DFT results

hybrid DFT (HSE06) predicts that the Li-C pair (Li_Al–C_N) in wurtzite aluminum nitride (Q = 0, S = 1/2, point group ~Cs) (remark: this charge is never the stable one) has a total spin-up minus spin-down population of the Al atoms of 0.15 electrons, a total spin-up minus spin-down population of the C atoms of 0.59 electrons, a total spin-up minus spin-down population of the Li atoms of 0.00 electrons and a total spin-up minus spin-down population of the N atoms of 0.26 electrons.
DD-PBE0 on HSE06 geometries predicts that the H-Hf pair (H_i–Hf_Al) in sapphire (alumina) (defect charge +1, electron spin 1/2, point symmetry ~C1) (remark: this charge is never the stable one) has a total spin-up minus spin-down population of the Al atoms of 0.00 electrons, a total spin-up minus spin-down population of the H atoms of 0.59 electrons, a total spin-up minus spin-down population of the Hf atoms of 0.07 electrons and a total spin-up minus spin-down population of the O atoms of 0.33 electrons.